With r²SCAN, we obtain for Mg4Ti3VN8 (P63/mmc) a shear modulus of 161 GPa and a Young's modulus of 388 GPa.
Calculations on Ca2SBr2 (P-3m1) with r2SCAN+rVV10 yield a bulk modulus of 25 GPa.
Calculations on Ag3BiFe4O12 (Im-3) with r²SCAN yield a shear modulus of 88 GPa and a Young's modulus of 230 GPa.
Calculations on Re5Os4B (P-6m2) with r²SCAN yield an energy of formation of -0.12 eV/atom.